Calculated properties

We ran anisotropic Eliashberg theory in r2SCAN on InLi$_{5}$B$_{4}$ in #10 and found that its superconducting transition temperature from anisotropic Eliashberg theory with the r2SCAN functional is 33.0 K.

We ran DFT-r2SCAN on TlSc$_{2}$C in #166 and found that its density is 6.83 g/cc, its formation energy ΔE$_{cp}$ relative to the most competing phases is -1 meV atom⁻¹, its cohesive energy (E$_{coh}$) is 5.07 eV/atom and its DOS at the Fermi level is 0.26 per eV per atom.

We ran DFT-r2SCAN on MgLi$_{6}$Br$_{6}$Cl$_{2}$ in #225 and found that its atomic volume is 21.0 Å3/atom.

When LiLuTe6 in Pm-3m is calculated with r2SCAN+rVV10, the density is 6.55 g/cc, the formation energy ΔE$_{cp}$ relative to the most competing phases is 214 meV atom⁻¹, the cohesive energy (E$_{coh}$) is 3.17 eV/atom and the DOS at the Fermi level is 0.33 per eV per atom.

We ran DFT-r2SCAN on BiHf$_{2}$P in #194 and found that its r2SCAN electron-phonon resistivity at 300 K in the lowest-resistivity direction is 32.17 uOhm cm, its ratio of the largest to the smallest principal resistivity calculated with r2SCAN is 1.08, its Ziman resistivity ρ$_{e}$-ph at T = 77 K (r²SCAN) is 5.77 uOhm cm, its r2SCAN phonon-limited TCR at 300 K is 0.36 % per K, its r2SCAN Drude scattering time τ at 300 K is 24.7 fs and its plasma energy ħω_p (r2SCAN) is 2.45 eV.

When RbBrF$_{4}$ in #140 is calculated with DFT-r2SCAN, the density is 3.41 g/cc, the formation energy ΔE$_{cp}$ relative to the most competing phases is -65 meV atom⁻¹ and the cohesive energy (E$_{coh}$) is 2.67 eV/atom.

When AuO2 in P42/mnm is calculated with DFT-PBEsol, the net magnetization is 0.00 Bohr magnetons per atom.

We ran r2SCAN+D3, averaged at 300 K on SbBr3 in P31c and found that its avg. m$_{h}$* is 1.243 m0.

When NbCaNaS$_{4}$ in #62 is calculated with DFT-r2SCAN, the atomic volume is 26.5 Å3/atom.

We ran Boltzmann equation in r2SCAN on BiRhTe in P213 (temperature: 300, grain: 50) and found that its average lattice thermal conductivity at 300 K from the Boltzmann transport equation with r2SCAN is 9.68 W m-1 K-1 and its phonon thermal conductivity for 50 nm grains at 300 K calculated with r2SCAN is 3.6 W m-1 K-1.

When rock-salt HfN is calculated with DFT-r2SCAN, the electrical resistivity of a square nanowire 8 nm wide at 300 K (r2SCAN) is 21.9 uOhm cm.

We ran DFT-r2SCAN on B2 CoFe in #221 and found that its density is 8.34 g/cc, its formation energy ΔE$_{cp}$ relative to the most competing phases is -21 meV atom⁻¹, its cohesive energy (E$_{coh}$) is 4.91 eV/atom and its DOS at the Fermi level is 0.32 per eV per atom. In the lab, it shows a density of 8.2 g/cm³ (wairauite).

When PdO$_{2}$ in #164 is calculated with r2SCAN+rVV10, the density is 6.89 g/cc, the formation energy ΔE$_{cp}$ relative to the most competing phases is 32 meV atom⁻¹ and the cohesive energy (E$_{coh}$) is 3.86 eV/atom. In experiments on PdO2 (rutile, P42/mnm), the density is 7.44 g/cm³ (powder, pycnometric).

When AgYSe$_{2}$ in #141 is calculated with DFT-HSE06, the calculated minimum direct band gap is 2.78 eV and the density is 5.97 g/cc. In the lab, AgYSe2 (orthorhombic, AgErSe2 type, P212121) shows a density of 5.79 g/cm³ (X-ray density).

When CrLaBaS$_{4}$ in #107 is calculated with r2SCAN+rVV10, the density is 4.69 g/cc, the formation energy ΔE$_{cp}$ relative to the most competing phases is 38 meV atom⁻¹ and the cohesive energy (E$_{coh}$) is 5.19 eV/atom.

We ran Boltzmann equation in PET-MAD (on a structure that the potential relaxed and DFT didn't) on AlScF$_{6}$ in #149 (temperature: 300) and found that its cutoff MFP giving half of the total lattice thermal conductivity at 300 K by the BTE with a machine-learned force field is 33.6 nm.